1. 5-layer stack of InSe in AbbA BccB CaaC BccB CaaC stacking, site order: bottom to top, uppercase = anion: HSE06 on r2SCAN+rVV10 geometries (remark: not checked against measurements) E_CBM at Γ w.r.t. the vacuum above the top surface -4.452 eV, layer 1 contribution to the CBM (layers counted from the bottom) 13 %, layer 2 contribution to the CBM (layers counted from the bottom) 23 %, layer 3 contribution to the CBM (layers counted from the bottom) 28 %, layer 4 contribution to the CBM (layers counted from the bottom) 22 %, layer 5 contribution to the CBM (layers counted from the bottom) 13 %